DFT results

Compound & Space group & Method & Result \\
\hline
CaVF7 & P21/m & r²SCAN & elastic tensor component C11 49.5 GPa; elastic tensor component C12 37.7 GPa; elastic tensor component C13 38.1 GPa; elastic tensor component C22 77.0 GPa; elastic tensor component C23 56.6 GPa; elastic tensor component C33 133 GPa \\
HfZrO4 & I41md & r²SCAN & elastic tensor component C11 384 GPa; elastic tensor component C12 237 GPa; elastic tensor component C13 66.8 GPa; elastic tensor component C33 306 GPa; elastic tensor component C44 22.3 GPa; elastic tensor component C66 177 GPa \\
La4SnSbSe2 & P2/m & r²SCAN+rVV10 & elastic tensor component C11 101 GPa; elastic tensor component C12 33.1 GPa; elastic tensor component C13 44.8 GPa; elastic tensor component C22 105 GPa; elastic tensor component C23 47.5 GPa; elastic tensor component C33 92.2 GPa \\
MgMnO₃ ilmenite & - & r²SCAN+U & elastic tensor component C15 2.0 GPa \\
Rb₂CrCl₅·H₂O & Pnma & r²SCAN+U & elastic tensor component C11 26.2 GPa; elastic tensor component C12 12.2 GPa; elastic tensor component C13 9.0 GPa; elastic tensor component C22 29.6 GPa; elastic tensor component C23 15.2 GPa; elastic tensor component C33 13.5 GPa \\
SrZn₅ & P6/mmm & r²SCAN & elastic tensor component C11 98.1 GPa; elastic tensor component C12 48.0 GPa; elastic tensor component C13 37.9 GPa; elastic tensor component C33 148 GPa; elastic tensor component C44 47.5 GPa \\
Li₂NiW₂O₈ & P1̄ & r²SCAN+U & elastic tensor component C24 6.2 GPa; elastic tensor component C25 12.8 GPa; elastic tensor component C26 5.0 GPa; elastic tensor component C34 5.1 GPa; elastic tensor component C35 4.0 GPa; elastic tensor component C36 5.0 GPa \\
CaMn₂AsN & Cmcm & r²SCAN & elastic tensor component C11 141 GPa; elastic tensor component C12 34.0 GPa; elastic tensor component C13 47.0 GPa; elastic tensor component C22 120 GPa; elastic tensor component C23 41.6 GPa; elastic tensor component C33 164 GPa \\
neodymium disulfide & P2₁/c & r²SCAN & elastic tensor component C46 2.6 GPa \\
Mg₇Ga₃ & C2/m & r²SCAN & elastic tensor component C11 72.2 GPa; elastic tensor component C12 37.8 GPa; elastic tensor component C13 36.2 GPa; elastic tensor component C22 86.6 GPa; elastic tensor component C23 25.1 GPa; elastic tensor component C33 69.8 GPa \\
Mg4MnN4 & P-1 & r²SCAN & elastic tensor component C24 16.8 GPa; elastic tensor component C25 -4.6 GPa; elastic tensor component C26 -2.5 GPa; elastic tensor component C34 -20.3 GPa; elastic tensor component C35 -13.8 GPa; elastic tensor component C36 24.5 GPa \\
La₆As₅Se & C2/m & r²SCAN+rVV10 & elastic tensor component C11 129 GPa; elastic tensor component C12 38.2 GPa; elastic tensor component C13 52.3 GPa; elastic tensor component C22 129 GPa; elastic tensor component C23 52.4 GPa; elastic tensor component C33 114 GPa \\
MnPdTiSe₄ & Cm & r²SCAN & elastic tensor component C11 89.5 GPa; elastic tensor component C12 38.2 GPa; elastic tensor component C13 42.1 GPa; elastic tensor component C22 111 GPa; elastic tensor component C23 41.0 GPa; elastic tensor component C33 107 GPa \\
Li₃AlSiO₅ & Pna2₁ & r²SCAN & elastic tensor component C11 175 GPa; elastic tensor component C12 60.7 GPa; elastic tensor component C13 50.6 GPa; elastic tensor component C22 146 GPa; elastic tensor component C23 49.6 GPa; elastic tensor component C33 171 GPa \\
K₃Cu₃Ta₂S₈ & C2/c & r²SCAN+rVV10 & elastic tensor component C46 3.0 GPa \\
AuSn4As2 & P-1 & r²SCAN+rVV10 & elastic tensor component C24 2.8 GPa; elastic tensor component C25 0.1 GPa; elastic tensor component C26 -1.5 GPa; elastic tensor component C34 1.9 GPa; elastic tensor component C35 0.8 GPa; elastic tensor component C36 5.4 GPa \\
InV(BF₄)F₂ & P1 & r²SCAN+U+rVV10 & elastic tensor component C11 37.8 GPa; elastic tensor component C12 20.5 GPa; elastic tensor component C13 9.5 GPa; elastic tensor component C22 38.5 GPa; elastic tensor component C23 12.4 GPa; elastic tensor component C33 10.0 GPa \\
Ca2AuZn4Ge3 & P-4m2 & r²SCAN & elastic tensor component C11 123 GPa; elastic tensor component C12 34.1 GPa; elastic tensor component C13 52.8 GPa; elastic tensor component C33 146 GPa; elastic tensor component C44 29.0 GPa; elastic tensor component C66 27.1 GPa \\
rruffite (Ca₂Cu(AsO₄)₂·2H₂O) & - & r²SCAN & elastic tensor component C46 4.8 GPa \\
MgGaSnS₄ & Imma & r²SCAN & elastic tensor component C44 41.7 GPa; elastic tensor component C55 30.6 GPa; elastic tensor component C66 23.9 GPa \\
Ag₂MgSnSe₄ & I4̄ & r²SCAN+rVV10 & elastic tensor component C16 -0.2 GPa \\
CaAg₄Ge₂ & Cmmm & r²SCAN & elastic tensor component C11 116 GPa; elastic tensor component C12 72.1 GPa; elastic tensor component C13 38.6 GPa; elastic tensor component C22 113 GPa; elastic tensor component C23 71.7 GPa; elastic tensor component C33 117 GPa \\
ZrCuGa₂ & Cmcm & r²SCAN & elastic tensor component C44 11.6 GPa; elastic tensor component C55 113 GPa; elastic tensor component C66 65.9 GPa \\
EuOs₄B₄ & P4₂/n & r²SCAN & elastic tensor component C11 353 GPa; elastic tensor component C12 204 GPa; elastic tensor component C13 192 GPa; elastic tensor component C33 475 GPa; elastic tensor component C44 126 GPa; elastic tensor component C66 127 GPa \\
Sr₃Zn₂Ge₄ & C2/m & r²SCAN & elastic tensor component C44 43.2 GPa; elastic tensor component C55 42.4 GPa; elastic tensor component C66 42.9 GPa; elastic tensor component C15 -6.4 GPa; elastic tensor component C25 -7.7 GPa; elastic tensor component C35 -13.6 GPa \\
BaRhGe & P4/nmm & r²SCAN+rVV10 & elastic tensor component C11 100 GPa; elastic tensor component C12 33.3 GPa; elastic tensor component C13 14.8 GPa; elastic tensor component C33 28.3 GPa; elastic tensor component C44 9.5 GPa; elastic tensor component C66 54.5 GPa \\
Zr₄GeC₂Bi & P6̄m2 & r²SCAN & elastic tensor component C11 228 GPa; elastic tensor component C12 91.7 GPa; elastic tensor component C13 89.5 GPa; elastic tensor component C33 229 GPa; elastic tensor component C44 86.6 GPa \\
La6PtP2Se3 & C2/m & r²SCAN+rVV10 & elastic tensor component C46 -8.0 GPa \\
CrRh₅Pt₂ & I4/mmm & r²SCAN & elastic tensor component C11 393 GPa; elastic tensor component C12 198 GPa; elastic tensor component C13 178 GPa; elastic tensor component C33 385 GPa; elastic tensor component C44 161 GPa; elastic tensor component C66 190 GPa \\
CoUS₃ & Pnma & r²SCAN & elastic tensor component C11 120 GPa; elastic tensor component C12 70.4 GPa; elastic tensor component C13 59.5 GPa; elastic tensor component C22 171 GPa; elastic tensor component C23 63.0 GPa; elastic tensor component C33 98.9 GPa \\
BaMnAgP & P4/nmm & r²SCAN & elastic tensor component C11 92.5 GPa; elastic tensor component C12 26.1 GPa; elastic tensor component C13 25.5 GPa; elastic tensor component C33 71.2 GPa; elastic tensor component C44 14.9 GPa; elastic tensor component C66 37.0 GPa \\
Sc₄IrPd₂Ag & R3̄m & r²SCAN & elastic tensor component C11 184 GPa; elastic tensor component C12 94.3 GPa; elastic tensor component C13 87.4 GPa; elastic tensor component C33 181 GPa; elastic tensor component C44 44.7 GPa; elastic tensor component C14 -4.5 GPa \\